First-principles data

| crystal | space group | case | functional | result |
|---|---|---|---|---|
| gaseous Si(NHtBu)(NMe2)3 | - | - | PBE0-D3(BJ) | d<sub>min</sub>(Si-N), central atom to ligand 1.716 Å; maximum Si-N distance between the central atom and its ligands 1.724 Å; intrinsic atomic orbital charge on the central Si 1.48 e; Q<sub>Bader</sub> of the central Si 3.16 e |
| silicon nitride | P6<sub>3</sub>/m, hexagonal | β-Si<sub>3</sub>N<sub>4</sub>-type lattice, compressed along [10-10], other strains unconstrained | r²SCAN | shortest Si–N bond length at peak stress among bonds present in the unstrained crystal 1.68 Å; d<sub>max</sub>(Si–N) at peak stress over pairs that are neighbors at zero strain 1.75 Å |
| gaseous Si(NH2)(NMe2)2⁺ | - | singlet, cation of: amidobis(dimethylamido)silicon | ωB97X-D3(BJ) | shortest Si–N bond length (central atom to ligand) 1.650 Å; longest center-to-ligand Si–N distance 1.656 Å; smallest ∠(N–Si–N) 119 deg; largest nitrogen–silicon–nitrogen bond angle 122 deg |
| gaseous Si(NH2)(NMe2)⁺ | - | doublet, cation of: amido(dimethylamido)silicon | ωB97X-D3(BJ) | shortest Si–N bond length (central atom to ligand) 1.649 Å; longest center-to-ligand Si–N distance 1.659 Å; N–Si–N angle 121 deg |